With RPA@r²SCAN, we obtain for orthorhombic AlGaCO in Pmm2 a ΔH_mix relative to Al₂CO (P-4m2) and Ga₂CO (P-4m2) of -3.522 meV per atom.